{"compound": "Al at the Σ17 (530)[001] symmetric tilt boundary in bcc Mo", "system": "substituting for Mo 3.6 Å from the boundary plane, one solute atom per 0.87 nm²", "method": "r²SCAN", "remark": "this method missed its lab check", "dopant or impurity segregation energy, bulk Mo substitutional site as zero (negative if trapped) [eV]": 0.14}